| formula | symmetry | case | theory | remark | isotropic ²⁷Al hyperfine coupling a [MHz] | axial ²⁷Al hyperfine coupling b (A∥ = a + 2b) [MHz] |
|---|---|---|---|---|---|---|
| wurtzite AlN | P63mc | Li on Al's site, charge 0, spin 1, about Cs symmetry, nucleus: Al with 4 N at 1.87 to 1.91 Å, 1.89 Å from the atom with the most spin, mean of 2 alike | DFT-HSE06 | the isotropic part lacks core polarization | -13.1 | 0.53 |
| sapphire (Al2O3) | - | (Mg(Al) + C(Al)) complex, charge +1, spin 1/2, about C1 symmetry, nucleus: Al with 6 O at 1.82 to 1.99 Å, 1.82 Å from the atom with the most spin | DFT-HSE06 | the isotropic part lacks core polarization | -27.5 | 1.39 |